amorphous InGaZnO4 (cooled at 270 K/ps), O atom (bonded to 1 In, 1 Ga and 1 Zn; 3.19 Å from the defect) at interstitial H (charge -1; as a hydroxyl; nearest metals Zn at 2.5 Å, Ga at 2.6 Å, Zn at 2.6 Å, Ga at 2.8 Å and In at 2.8 Å) / r2SCAN (remark: not checked against measurements; a learned potential made the glass; it may ionize in a larger cell; metals trap two of the electrons, and in HSE06 such forms are almost never as stable as charge +1; without the cell's charged background, about 0.2 eV higher per unit of positive charge; with the core hole its sign may differ) / O 1s binding energy shift in the initial-state approximation, relative to the O mean in the pristine film -0.35 eV / defect-induced initial-state shift in the O 1s binding energy of the same atom -0.04 eV